Computed values

We ran HSE06 on Cd2Zn3S2Te3 [R3m] (+1% biaxial strain in the (0001) plane) and found that its volume is 27.9 Å3/atom.